We ran HSE06 on P substituting for N in FeCo2InN in P4/mmm (1 in 6) and found that its net spin moment of the cell is 26.67 μB and its largest spin moment on one atom is 2.519 μB.

We ran HSE06 on a neutral O vacancy (4-fold site) in LiNi2IO6 in R3 (40-atom cell, from the pure elements) (remark: doubtful: it includes the strain energy of another functional's geometry) and found that its defect formation energy is 3.14 eV.

When Sn substituting for Al in V3Al in Pm-3n (1 in 8) is calculated with HSE06, the density of states within about 0.4 eV of the Fermi level is 0.972 states/eV per atom.

We ran r²SCAN on neutral platinum on the ytterbium site in half-Heusler YbPtSb (24 atoms per supercell) and found that its mean outward shift of the defect site's first shell of neighbours is -0.183 Å and its largest shift of a host atom is 0.183 Å.